Calculated properties

rhombohedral SnSi4C5 (R3m)
functional: PET-OMAD-S (machine-learned potential)
formation energy per atom: 0.0 eV per atom